Simulation summary

Q: What does ωB97M(2)//PBE0-D3(BJ) give for the gas-phase reaction Al(C2H5)2(MeCp) → Al(MeCp) + CH3CH2CH2CH3 (remark: not checked against measurements)?
A: The Δ_rH(298 K) is 8.9 kJ/mol.